Computed values

Ba2AlTe4 in P21/m, neutral Ba vacancy (8-fold site), 28-atom cell; r2SCAN meta-GGA; average outward breathing displacement of the defect's nearest neighbours: -0.049 Å; displacement d_max of the most displaced host atom: 0.244 Å
Ba3CrO5 in I4/mcm, neutral Ba vacancy (8-fold site), 36-atom cell; r2SCAN meta-GGA; average outward breathing displacement of the defect's nearest neighbours: 0.170 Å; displacement d_max of the most displaced host atom: 0.256 Å